crystal & space group & theory & bismuth 6s occupation number per atom & bismuth 6s band centre (filled states only, valence band top at zero) [eV] & bismuth 6p occupation number per atom & bismuth 6p band centre (filled states only, valence band top at zero) [eV] \\
\hline
Li2Sr3Mg2Bi4 & P-3m1 & r²SCAN+rVV10 & 1.8 & -10.36 & 4.9 & -1.75 \\